With HSE06 with spin-orbit coupling, we obtain for Sb2IBrF4 [Pm] an overall single-axis fraction of the VBM spin texture (HSE06) of 87 % and a valley splitting Δv of the valence band edge at the HSE06 level of 0.000 meV.
With r2SCAN+rVV10, we obtain for LiSi6S [C2/m] a formation energy of -0.31 eV atom⁻¹.
With HSE06, on the structure from r2SCAN, we obtain for Na3Mg(CO3)2Cl [Fd-3] a high-frequency dielectric constant (HSE06) of 2.26.
Calculations on GaYbH [Cmcm] with r2SCAN yield a formation energy of -0.63 eV atom⁻¹.
With r2SCAN, we obtain for FrBaRhH6 [F-43m] a net magnetic moment μ of 0.00 Bohr magnetons per atom.
With r2SCAN, we obtain for PdBe3 [I4/mmm] a net magnetic moment μ of 0.00 Bohr magnetons per atom.
Calculations on VCs2OF5 [I4mm] (gap: HSE06) with the Bethe-Salpeter equation (on r2SCAN's bands) yield a BSE binding energy of the lowest singlet exciton of 3.819 eV, an energy separation from S1 to the first bright excitonic state of 1615 meV, a total oscillator strength f_tot of the first bright exciton of 0.40 per nm³, an oscillator strength of the first bright exciton along its strongest polarization direction of 0.6 per nm³ and a singlet–triplet exchange splitting of the lowest exciton of 358.4 meV.
Calculations on ReIrCs2O8 [I-42m] with r2SCAN yield a net magnetic moment μ of 0.00 Bohr magnetons per atom.
With HSE06, we obtain for Al2W [Fm-3m] a calculated E_gap of 0.00 eV.
Calculations on TlSbSe2 [R-3m] with r2SCAN+rVV10 yield a net magnetic moment μ of 0.00 Bohr magnetons per atom.
Calculations on MgCsSb [P6_3/mmc] with r2SCAN+rVV10 (remark: without LO-TO splitting) yield an ω_max(Γ) of 267 cm⁻¹.
With r2SCAN+rVV10, we obtain for ZnLi4Sb2 [R3m] a net magnetic moment μ of 0.00 Bohr magnetons per atom.
With r2SCAN, we obtain for NbMoO5(OH) [P21] a ρ_calc of 4.70 g/cm3, an energy relative to competing phases of 55 meV atom⁻¹ and an energy of cohesion of 5.66 eV atom⁻¹.
Calculations on rubidium tribromide [P2_1/c] with r2SCAN+rVV10 yield an average volume per atom of 35.0 Å³ per atom.
With r2SCAN with spin-orbit coupling, we obtain for PtBaSi [P2_13] an average spin splitting at the Fermi level (r2SCAN) of 89 meV.
Calculations on Zr2Y [P6/mmm] with r2SCAN yield a formation energy of 0.09 eV atom⁻¹.